Simulation summary

HSE06-D3(BJ)//r²SCAN+rVV10 predicts that the reaction Al* + F* + SiCl4(g) → AlCl* + SiFCl3(g) at a top Al atom (originally bonded to 2 O and 2 F) on a-Al2O3 with 7.2 F/nm² (1.11 nm² supercell) (remark: not checked against measurements; one patch of a glass that a learned potential made; the surface is metastable, as it has a lower form) has an energy change on ligand uptake of -0.31 eV.
rev-vdW-DF2//r²SCAN+rVV10 gives the reaction Al* + F* + SiH4(g) → AlH* + SiH3F(g) at a top Al atom (originally bonded to 5 F) on α-AlF3, (11-20) surface (1.39 nm² supercell) (remark: not checked against measurements) an energy change on ligand uptake of 0.53 eV.
HSE06-D3(BJ)//r²SCAN+rVV10 predicts that the reaction Hf(THF)* + THF(g) → Hf(THF)2* at a top Hf atom (originally bonded to 4 O and 3 Cl) on Cl-terminated m-HfO2(-111) (9.2 Cl nm⁻²) (1.31 nm² supercell) (remark: not checked against measurements; a state may be metastable; crowded by its periodic images; includes the strain of a crowded layer; may include a rearrangement of the surface) has an energy change on ligand uptake of -0.77 eV.
ωB97M-V//r²SCAN+rVV10 predicts that the reaction HfBr2* + F* + SiBr4(g) → HfBr3* + SiFBr3(g) at a top Hf atom (originally bonded to 6 F) on HfF4(100) (1.52 nm² cell) (remark: not checked against measurements; a state may be metastable) has an energy change on ligand uptake of 0.10 eV.
RPBE//r²SCAN+rVV10 gives the reaction Hf(OCH3)* + F* + Si(CH3)3(OCH3)(g) → Hf(OCH3)2* + SiF(CH3)3(g) at a top Hf atom (originally bonded to 6 F) on amorphous-state HfF4 (1.39 nm² supercell) (remark: not checked against measurements; one site of one small amorphous model) an energy change on ligand uptake of -0.20 eV.
rev-vdW-DF2//r²SCAN+rVV10 predicts that the reaction Ga(OCH3)2* + F* + CH3OH(g) → Ga(OCH3)3* + HF(g) at a top Ga atom (originally bonded to 5 F) on 5-coordinated surface site of GaF3 (01-12) (2.01 nm² supercell) (remark: not checked against measurements; a state may be metastable) has an energy change on ligand uptake of 0.53 eV.
ωB97M-V//r²SCAN+rVV10 gives the reaction Zr* + F* + H(Me2amd)(g) → Zr(Me2amd)* + HF(g) (Me2amd = N,N'-dimethylacetamidinate) at the added Zr atom (originally bonded to 6 F) on β-ZrF4(100) with one added ZrF4 unit (1.54 nm² supercell) (remark: not checked against measurements) an energy change on ligand uptake of -0.51 eV.
HSE06-D3(BJ)//r²SCAN+rVV10 gives the reaction GaCl* + F* + SiCl4(g) → GaCl2* + SiFCl3(g) at a top Ga atom (originally bonded to 3 F and 2 O) on fluorinated β-Ga2O3 (010) surface with an F coverage of 11.6 nm⁻² (1.37 nm² supercell) (remark: not checked against measurements; a state may be metastable; the surface is metastable, as it has a lower form) an energy change on ligand uptake of -0.60 eV.